HSE06-D3(BJ)//r²SCAN+rVV10 run on (101)-oriented α-cristobalite SiO2 with 4.9 single surface silanol groups per square nanometer, etch step (*O)3Si(CH3) + CF3(g) → (*O)3Si(CH2•) + CHF3(g) (CF3• taking H), 1.63 nm² cell finished: theoretical thin-slab energy gap before the reaction step, taking surface states into account = 7.57 eV, slab HOMO energy vs. vacuum before the reaction step = -8.83 eV, position of the slab's lowest empty level prior to reaction, with the vacuum level set to zero = -1.27 eV, theoretical transition-state bandgap of the thin slab with surface states = 3.06 eV, theoretical gap between the highest occupied and lowest unoccupied levels of the thin slab, surface states included, after the step and loss of any gaseous product = 4.04 eV, E_HOMO of the reacted slab (E_vac = 0, any gas product removed) = -6.93 eV
HSE06-D3(BJ)//r²SCAN+rVV10 run on bare monoclinic HfO2(-111), reaction MeOH → OMe* + H* (dissociative adsorption), 1.31 nm² cell finished: theoretical E_LUMO − E_HOMO of the thin slab before the step (surface states counted) = 5.62 eV, slab HOMO energy vs. vacuum before reaction = -7.55 eV, slab ε_LUMO referenced to the vacuum level (before reaction) = -1.94 eV, theoretical transition-state bandgap of the thin slab with surface states included = 5.62 eV, theoretical band gap of the thin slab with adsorbed products (surface states included) = 5.44 eV
HSE06-D3(BJ)//r²SCAN+rVV10 run on Si(111) with a single hydrogen atom chemisorbed on each first-layer silicon atom, etch step (*Si)SiBr3 + HF(g) → *SiH + SiBr3F(g) (HF breaking the last Si-Si back bond), 1.15 nm² cell (remark: its k-points omit Γ, so the gap may be too wide) finished: theoretical thin-slab energy gap before the reaction step, taking surface states into account = 1.85 eV, slab HOMO energy vs. vacuum before the reaction step = -5.59 eV, position of the slab's lowest empty level prior to reaction, with the vacuum level set to zero = -3.74 eV, theoretical gap between the highest occupied and lowest unoccupied levels of the thin slab, surface states included, after the step and loss of any gaseous product = 1.85 eV, E_HOMO of the reacted slab (E_vac = 0, any gas product removed) = -5.29 eV, lowest unoccupied energy level of the slab relative to vacuum after the reaction step and removal of any gaseous product = -3.44 eV
HSE06-D3(BJ)//r²SCAN+rVV10 run on β-Si3N4(0001) with 6.0 NH2 and 6.0 NH per nm², reaction N-H* + TiCp(NMe2)3 → N-Ti(C5H5)(NMe2)2* + HNMe2 (first ligand exchange), 1.50 nm² cell finished: theoretical E_LUMO − E_HOMO of the thin slab before the step (surface states counted) = 4.14 eV, slab HOMO energy vs. vacuum before reaction = -4.86 eV, slab ε_LUMO referenced to the vacuum level (before reaction) = -0.73 eV, theoretical transition-state bandgap of the thin slab with surface states included = 3.15 eV, theoretical electronic gap of the thin slab model with its surface states following the reaction and release of any volatile product = 3.66 eV, post-reaction HOMO level of the slab relative to E_vac (any gaseous by-product removed) = -4.94 eV
HSE06-D3(BJ)//r²SCAN+rVV10 run on Ge(110) with a single hydrogen atom chemisorbed on each first-layer germanium atom, etch step (*Ge)(*GeH)2GeF + H2O(g) → (*GeH)2GeF(OH) + *GeH (H2O breaking the Ge-Ge back bond), 1.36 nm² cell (remark: its k-points omit Γ, so the gap may be too wide) finished: theoretical thin-slab energy gap before the reaction step, taking surface states into account = 2.48 eV, slab HOMO energy vs. vacuum before the reaction step = -5.36 eV, position of the slab's lowest empty level prior to reaction, with the vacuum level set to zero = -2.88 eV, theoretical transition-state bandgap of the thin slab with surface states = 2.29 eV, theoretical thin-slab band gap including surface states with the products adsorbed = 2.50 eV
HSE06-D3(BJ)//r²SCAN+rVV10 run on AlN(0001) slab at 75 % F coverage, counted per top-layer Al, etch step *AlF + *N + HF(g) + HF(g) → *AlF-F + *N-H + HF(g) (HF splitting its H-F bond over AlF and N, with a second HF as the proton's relay), at a site with one N that starts bonded to Al at 1.91, Al at 1.93, Al at 1.94 and Al at 1.95 Å, 1.00 nm² cell (remark: one edge is a state of the slab's back; other bonds change too; the polar slab has an unscreened field) finished: theoretical gap between the highest occupied and lowest unoccupied levels of the thin slab, surface states included, after the step and loss of any gaseous product = 3.89 eV, E_HOMO of the reacted slab (E_vac = 0, any gas product removed) = -8.58 eV, lowest unoccupied energy level of the slab relative to vacuum after the reaction step and removal of any gaseous product = -4.69 eV
HSE06-D3(BJ)//r²SCAN+rVV10 run on H-terminated 4H-SiC(0001) (one H per surface Si atom), etch step (*C)3Si• + FNO(g) → (*C)3SiF + NO(g) (the dangling bond taking F from FNO), 0.98 nm² cell (remark: on the hexagonally stacked one of this polytype's two terraces) finished: theoretical thin-slab energy gap before the reaction step, taking surface states into account = 2.22 eV, slab HOMO energy vs. vacuum before the reaction step = -5.64 eV, position of the slab's lowest empty level prior to reaction, with the vacuum level set to zero = -3.42 eV, theoretical gap between the highest occupied and lowest unoccupied levels of the thin slab, surface states included, after the step and loss of any gaseous product = 3.43 eV, E_HOMO of the reacted slab (E_vac = 0, any gas product removed) = -6.72 eV, lowest unoccupied energy level of the slab relative to vacuum after the reaction step and removal of any gaseous product = -3.29 eV
HSE06-D3(BJ)//r²SCAN+rVV10 run on amorphous Si2N2O surface with 1.7 NH2/nm², 3.4 OH/nm² and 3.4 NH/nm², etch step (*NH)(*O)SiF2 + HCl(g) → (*NH)SiClF2 + *OH (HCl breaking the Si-O back bond; once the site has reacted with 1 HF), at the Si that starts bonded to F at 1.58, F at 1.60, O at 1.62 and N at 1.68 Å, whose 1.62 Å bond breaks, 1.18 nm² cell (remark: its edge-sharing tetrahedra may be unusually reactive; one patch of a glass that a learned potential made; one site of one small amorphous model; the surface is metastable, as it has a lower form) finished: theoretical thin-slab band gap including surface states with the products adsorbed = 5.29 eV